Calculated properties

RPBE on rescaled r²SCAN geometries run on Rh [Fm-3m], Ti-N pair (Ti on Rh's site and interstitial N), 108-site supercell (remark: not checked against measurements; the interaction reaches far, so further shells and periodic images may matter) finished: Eb of the most stable configuration found (Eb > 0 for attraction) = 0.355 eV
r²SCAN run on Cu [Fm-3m], pair of substitutional iridium (replacing copper) and interstitial nitrogen atoms, cell with 108 lattice sites, defect–defect distance 3.16 Å, 3 bridging host atoms, N 6-fold coordinated to Cu (remark: not checked against measurements) finished: binding energy (positive for attraction) = -0.144 eV
rev-vdW-DF2 on r²SCAN+rVV10 geometries run on one Pb atom on free-standing monolayer 1T-HfS2 with one S vacancy in the upper face (remark: the same calculation in r2SCAN+rVV10 missed its lab check) finished: Eb at the lowest-energy site, relative to the free atom (positive = bound) = 2.99 eV, energy at the penetration transition state, referenced to the free atom = 1.44 eV, energy of the lowest-energy site referenced to the adatom on the pristine sheet = -0.82 eV, transition-state energy for passing through the sheet, relative to an adatom on the pristine sheet = 3.62 eV
RPBE on rescaled r²SCAN geometries run on NiSi [Pnma], defect pair formed by two off-centre O-on-Ni substitutionals, MnP-type lattice, 96-site supercell, 2.80 Å apart on sites 3.34 Å apart, with 1 host neighbour(s) in common, each O next to 3 Si (remark: not checked against measurements; may include binding to the vacancy beside O) finished: binding energy (positive for attraction) = -0.374 eV
RPBE on rescaled r²SCAN geometries run on Ru [P63/mmc], Cu_Ru–S_Ru defect pair, 96-site cell, d_pair = 3.42 Å, site-to-site distance 3.79 Å, 4 host neighbors in common (remark: the same calculation in r2SCAN missed its lab check on indium's pairs in Cu and Ag) finished: binding energy (positive for attraction) = 0.071 eV
r²SCAN run on Mo [Im-3m], B-N pair (interstitial B and interstitial N), 108-site supercell (remark: not checked against measurements; the interaction reaches far, so further shells and periodic images may matter) finished: Eb of the most stable configuration found (Eb > 0 for attraction) = 0.429 eV
rev-vdW-DF2 on r²SCAN+rVV10 geometries run on single Zr atom on freestanding h-BN monolayer with a 21.8° tilt grain boundary of pentagon-heptagon (5-7) pairs containing N-N bonds (remark: the same calculation in r2SCAN+rVV10 missed its lab check) finished: Eb at the lowest-energy site, relative to the free atom (positive = bound) = 4.62 eV, energy of the lowest-energy site referenced to the adatom on the pristine sheet = -3.53 eV
HSE06+rVV10 on r²SCAN+rVV10 geometries run on Pb single atom + V_Se(top) + V_Se(bottom), nearest pair, in free-standing 1T-HfSe2 monolayer (remark: the same calculation in r2SCAN+rVV10 missed its lab check; the empty opening is metastable) finished: Eb at the lowest-energy site, relative to the free atom (positive = bound) = 2.96 eV, energy of the lowest-energy site referenced to the adatom on the pristine sheet = -1.05 eV
HSE06+rVV10 on r²SCAN+rVV10 geometries run on lone cadmium atom on a free-standing one-layer 1T-SnS2 membrane with one missing S atom in the top face (remark: the same calculation in r2SCAN+rVV10 missed its lab check; a lower state that displaces an atom of the sheet isn't counted) finished: Eb at the lowest-energy site, relative to the free atom (positive = bound) = 0.93 eV, energy of the lowest-energy site referenced to the adatom on the pristine sheet = -0.68 eV
HSE06+rVV10 on r²SCAN+rVV10 geometries run on Cs single atom on defective free-standing 1H-MoTe2 monolayer with one missing Mo atom (remark: the same calculation in r2SCAN+rVV10 missed its lab check) finished: Eb at the lowest-energy site, relative to the free atom (positive = bound) = 2.67 eV, energy at the penetration transition state, referenced to the free atom = 0.85 eV, energy of the lowest-energy site referenced to the adatom on the pristine sheet = -0.88 eV, transition-state energy for passing through the sheet, relative to an adatom on the pristine sheet = 2.64 eV
r²SCAN run on cubic ruthenium monoaluminide (RuAl) [Pm-3m, #221], F-O pair (F off-centre on a vacant Ru site and interstitial O), CsCl type structure, 108-site supercell, 2.90 Å apart, sharing no host neighbours, F beside 2 Al, O beside 2 Al (remark: not checked against measurements; may include binding to the vacancy beside F) finished: binding energy (positive for attraction) = 1.175 eV
RPBE on rev-vdW-DF2 geometries run on 1H-NbS2 monolayer, free-standing, with one top-side S point vacancy and one Ca atom (remark: the same calculation in r2SCAN+rVV10 missed its lab check) finished: Eb at the lowest-energy site, relative to the free atom (positive = bound) = 3.93 eV, energy at the penetration transition state, referenced to the free atom = -0.14 eV, energy of the lowest-energy site referenced to the adatom on the pristine sheet = 0.61 eV, transition-state energy for passing through the sheet, relative to an adatom on the pristine sheet = 4.41 eV
r²SCAN run on CuAl2 [I4/mcm], pair of substitutional manganese (replacing copper) and interstitial hydrogen atoms, θ phase, supercell of 96 sites, pair separation 1.60 Å, 3 common host neighbours, H coordinated by 3 Al (remark: not checked against measurements; the functionals find different magnetic states; may not be converged with the k-mesh) finished: binding energy (positive for attraction) = -0.007 eV